Simulation summary

compound, case, functional, remark, result
decomposition of adsorbed RuF to Ru and F adatoms on Ru(0001) precovered with 5.9 × 10¹⁴ N atoms/cm², simulation cell of 1.02 nm² in the surface plane, r²SCAN+rVV10//rev-vdW-DF2, this method puts whole depositions too far uphill, ΔE_r (each adsorbed species calculated separately) 0.74 eV
the reaction PF* → F* + P* on Mo(110), -, RPBE//rev-vdW-DF2, not checked against measurements, ΔE_r (each adsorbed species calculated separately) -0.86 eV
a-SiO2 (4.1 OH/nm²), "reaction [C5H13O2Si]* + Ru(dmbd)(CO)3 → [C5H13O2Si]Ru(dmbd)(CO)2* + CO (Ru(dmbd)(CO)3 = tricarbonyl(2,3-dimethylbutadiene)ruthenium) at a full inhibitor layer of trimethoxy(propyl)silane (bound by Si(nPr)(OMe)3 + H* → SiC5H13O2* + CH4O; 2.8 per nm²), less one molecule per cell,, lateral cell area: 1.45 nm²", optB88-vdW//r²SCAN+rVV10, not checked against measurements; one patch of a glass that a learned potential made; the slab has a lower form, adsorbed-product state energy with respect to the isolated reactants 0.66 eV; overall energy change of reaction from isolated reactants to isolated products 0.86 eV
the reaction H2* + Br* → HBr* + H* on Si/Ti-terminated C54-TiSi2(131) (axes a < b < c), -, r²SCAN+rVV10//rev-vdW-DF2, not checked against measurements, ΔE_r (each adsorbed species calculated separately) 2.12 eV
the reaction Ni(Me-amd)* + O* → Ni* + CH3NC(CH3)(O)NCH3* on Ni(111), "Me-amd: N,N'-dimethylacetamidinate", RPBE//rev-vdW-DF2, this method puts whole depositions too far uphill, ΔE_r (each adsorbed species calculated separately) 1.62 eV